First-principles data

[PET-OMAD-S (machine-learned potential)] NbRh (P2/m), (001) surface, 4.5 Å film: surface energy = 2.1 J/m2
[DFT (PBEsol)] HfFe2Al (P4/mmm), neutral Hf vacancy, 32-atom cell, from the pure elements (remark: doubtful: two programs disagree under PBEsol): formation energy = 4.2 eV
[vdW-DF-cx] MgAu5Bi (P4/mmm), Ag substituting for Au (12-fold site), 1 in 20: density of states within about 0.4 eV of the Fermi level = 0.349 states/eV per atom
[DFT-LDA] MoCoGa (F-43m), Ir substituting for Co, 1 in 8: substitution energy = 0.2 eV
[optB88-vdW] VGaO4(001) (C2/m, #12), 18.6 Å slab (remark: doubtful: it includes the strain energy of another functional's geometry): surface energy = 0.5 J/m2
[r2SCAN meta-GGA] Au2InSb(110) (P4/mmm, #123), 8.4 Å slab (remark: doubtful): work function = 4.3 eV
[HSE06 hybrid DFT] CaHgBr2 (R-3m), (11-20) surface, 4.1 Å film: computed smallest direct gap = 3.796 eV
[AK13] CaSr2O3 (Fddd, #70), Sc-on-Ca substitution, substitution level 1/4: computed widest gap near the Fermi level = 4.082 eV, computed gap between filled and empty levels = 0.000 eV
[vdW-DF2] Ir3HfGe4 (Pm, #6): computed band gap = 0.0 eV
[PET-OMAD-S (machine-learned potential)] AlTaB (Cmcm, #63): formation energy = -0.6 eV/atom
[HSE06 hybrid DFT] RhV3Hf2 (R-3m, #166), neutral vanadium vacancy, 24-atom cell, μi = μi(pure element) (remark: doubtful: it includes the strain energy of another functional's geometry): formation energy = 3.3 eV
[r2SCAN meta-GGA] Pt3IrNb4Ca2 (Amm2, #38) (remark: doubtful: it relaxed to a cell whose proportions differ from the given one's by over 8%): density of states within about 0.4 eV of the Fermi level = 0.817 states/eV per atom, shear modulus (Hill average) = 48.20 GPa, Young's modulus (Hill average) = 129.4 GPa, highest zone-centre vibration of the computed cell = 276.4 cm⁻¹, energy of mixing from CaNb2Ir2 and CaNb2Pt2 in the I4/mmm structure = 14.98 meV/atom, Poisson's ratio (Hill average) = 0.342
[mTASK] Rh2Si(100) (Pnma, #62), 10.7 Å slab: work function = 3.7 eV
[DFT-LDA] Ni5Ta (F-43m, #216), Cu-on-Ni substitution (16-fold site), substitution level 1/20: density of states within about 0.4 eV of the Fermi level = 0.789 states/eV per atom
[r2SCAN meta-GGA] WOI3 (P42/mnm, #136), neutral O self-interstitial, 40-atom cell, μi = μi(pure element) (remark: doubtful: it includes the strain energy of another functional's geometry): formation energy = -1.3 eV
[SevenNet-l3i5 (machine-learned potential)] SnSc3N2 (P63/mmc, #194), C-on-N substitution, substitution level 1/12: substitution energy = 2.5 eV